First-principles data

Task: estimate the r2SCAN+rVV10 result for monoclinic AgScSe2 in C2, no. 5.
Answer: volume 21.8 Å³ per atom